First-principles data

[PBE+D3(BJ)] 3R-NbS2 in R3m, sheet, 3 layers: mean distance to the nearest neighbour = 2.467 Å, height between the outermost atoms = 14.99 Å, mean spacing of the layers = 5.927 Å
[DFT-PBEsol] LiIrGa2 in Fm-3m, (110) surface, 4.3 Å film: mean distance to the nearest neighbour = 2.545 Å, distance between the film's outermost nuclei = 2.806 Å, shortest distance between two atoms = 2.469 Å
[DFT-PBE] Bi3SbSeTe5 in Cm, (010) surface, 4.3 Å film: mean distance to the nearest neighbour = 2.799 Å, distance between the film's outermost nuclei = 4.733 Å, shortest distance between two atoms = 2.575 Å
[DFT-PBEsol] AuSbTe2 in R3m, (11-20) surface, 4.2 Å film: mean distance to the nearest neighbour = 2.672 Å, distance between the film's outermost nuclei = 2.382 Å, shortest distance between two atoms = 2.621 Å
[DFT-PBEsol] Au in Im-3m, (111) surface, 13.1 Å film: mean distance to the nearest neighbour = 2.736 Å, distance between the film's outermost nuclei = 11.71 Å, shortest distance between two atoms = 2.680 Å
[DFT-PBE] hexagonal caesium magnesium chloride (11-20), slab thickness = 14.9 Å: mean distance to the nearest neighbour = 2.712 Å, distance between the film's outermost nuclei = 14.36 Å, shortest distance between two atoms = 2.449 Å
[DFT-PBEsol] hexagonal chromium monoselenide (11-20) in P63/mmc, slab thickness = 7.4 Å (remark: not the ground state): mean distance to the nearest neighbour = 2.487 Å, distance between the film's outermost nuclei = 5.781 Å, shortest distance between two atoms = 2.461 Å
[DFT-PBEsol] full-Heusler VMn2Al (110), slab thickness = 8.1 Å (remark: doubtful): mean distance to the nearest neighbour = 2.435 Å, distance between the film's outermost nuclei = 6.466 Å, shortest distance between two atoms = 2.365 Å
[DFT-PBEsol] monoclinic Hf6C5 (110) in C2/m, slab thickness = 14.0 Å: mean distance to the nearest neighbour = 2.189 Å, distance between the film's outermost nuclei = 12.95 Å, shortest distance between two atoms = 2.089 Å
[DFT-PBEsol] tetragonal PbSn4Se5 (110) in I4/mmm, slab thickness = 9.0 Å: mean distance to the nearest neighbour = 2.907 Å, distance between the film's outermost nuclei = 5.989 Å, shortest distance between two atoms = 2.867 Å
[DFT (LDA)] rhombohedral In2Al3P2As3 (11-20) in R3m, slab thickness = 4.0 Å: mean distance to the nearest neighbour = 2.385 Å, distance between the film's outermost nuclei = 2.865 Å, shortest distance between two atoms = 2.277 Å
[DFT-PBEsol] zinc-blende FeN in F-43m, (110) surface, 7.4 Å film (remark: doubtful): mean distance to the nearest neighbour = 1.767 Å, distance between the film's outermost nuclei = 6.039 Å, shortest distance between two atoms = 1.728 Å
[DFT-PBE] o-hafnium dioxide (100) in Pca21, slab thickness = 5.3 Å: mean distance to the nearest neighbour = 2.000 Å, distance between the film's outermost nuclei = 4.547 Å, shortest distance between two atoms = 1.984 Å
[DFT-PBE] tetragonal MnNiO2 (110) in P4/mmm, slab thickness = 8.7 Å (remark: not the ground state): mean distance to the nearest neighbour = 2.096 Å, distance between the film's outermost nuclei = 6.567 Å, shortest distance between two atoms = 2.051 Å
[DFT-PBE] InAl2Sb3 in P3m1, (11-20) surface, 4.5 Å film: mean distance to the nearest neighbour = 2.682 Å, distance between the film's outermost nuclei = 3.131 Å, shortest distance between two atoms = 2.645 Å
[r2SCAN+D3(BJ)] monoclinic Hf3ZrS5Se3 in Pm, two-dimensional crystal, 2L: mean distance to the nearest neighbour = 2.569 Å, height between the outermost atoms = 9.272 Å, mean spacing of the layers = 6.051 Å